crystal & symmetry & case & method & density of states within about 0.2 eV of the Fermi level [states/eV per atom] \\
\hline
Lu4Pd5In & P4/mmm & on the lattice of Sc4Pd5In & HSE & 0.462 \\